DFT results

compound & case & theory & remark & result \\
\hline
the aqueous oxidation of the Ge-Ge bond of GeH(GeH3)(OH)-GeH3 (a cluster model of germanium) by H2O2 & 3 further explicit waters, etchant at 1 mol/L, multistep oxidation & r²SCAN-D4/SMD//B3LYP-D4 & this method missed its lab check & ΔG$_{RC}$ relative to isolated reactants (T = 25 °C) 16.5 kJ/mol; Gibbs activation energy ΔG‡ of TS1 measured from the separate reactants (2 H transfers with formation of the Ge-O bond, 25 °C) 91.5 kJ/mol; G$_{rel}$ of the intermediate (adduct, 25 °C, separated reactants as reference) 80.6 kJ/mol; ΔG(TS2) vs. separated reactants (Ge–O forming, Ge–Ge and O–O breaking, 25 °C) 107.8 kJ/mol; relative free energy of the product complex (PC) at 25 °C, with the sum of the isolated reactants set to zero -354.4 kJ/mol \\
gas-phase ligand exchange between SiCl$_4$ and Zn(C$_2$H$_5$)$_2$ to form SiCl$_3$CH$_2$CH$_3$ and Zn(C$_2$H$_5$)Cl & - & transition-state theory with Eckart tunneling on ωB97M-V//ωB97X-D3(BJ) & not checked against measurements & log10 of the reaction efficiency k/k$_{coll}$ at 100 °C in the high-pressure limit -18.6; log10 of the reaction efficiency k/k$_{coll}$ at 200 °C in the high-pressure limit -15.9; log10 of the reaction efficiency k/k$_{coll}$ at 300 °C in the high-pressure limit -14.1; log10 of the reaction efficiency k/k$_{coll}$ at 400 °C in the high-pressure limit -12.8 \\
α-Al$_2$O$_3$ (0001) (hydroxylated, bridging OH: 15.3 nm⁻²) & Si atom (bonded to 2 H and 2 I, and to O of the surface) of intact adsorbed SiH2I2, θ = 0.73 nm⁻² & r²SCAN on r²SCAN+rVV10 geometries & - & atoms-in-molecules (AIM) charge on Si in the ground state 2.50 e; QTAIM charge of Si in the presence of the core hole, including the hole's charge 1.62 e; adsorbate Bader electron gain in the core-hole state (overstates charge transfer) 0.25 \\
hcp-Ru symmetric tilt GB, GB plane (11-26), tilt axis [1-100] & - & PBEsol & not checked against measurements & work of separation 5.27 J m-2 \\